When the product complex of the vapor-phase ligand redistribution WBr₅ + AlI₃ → WBr₄I + AlBrI₂ (multiplicity: doublet) is calculated with ωB97X-D3(BJ), the r(W–Br) of the scissile bond is 2.69 Å, the Mayer bond order of the W–Br bond broken in the reaction is 0.54, the r(Al–I) of the scissile bond is 5.58 Å, the Mayer bond order of the Al–I bond broken in the reaction is 0.00, the distance between the W and I atoms that become bonded in the reaction is 2.56 Å and the tungsten-iodine bond order from Mayer analysis for the bond that the reaction forms is 1.36.

When gas-phase ligand exchange between WH$_2$Br$_3$ and BH$_3$ to form WH$_3$Br$_2$ and BH$_2$Br is calculated with ωB97X-D3(BJ), the length of the reacting W–Br bond in the first reactant is 2.41 Å, the W-Br Mayer BO (reacting bond, reactant 1) is 1.13, the Hirshfeld partial charge on the W atom of the first reactant is 0.35 e, the reacting B-H bond distance in reactant 2 is 1.20 Å, the Mayer bond order (MBO) of the reactive B–H bond in the second reactant is 0.98 and the net atomic charge of B in the second reactant from Hirshfeld analysis is 0.18 e.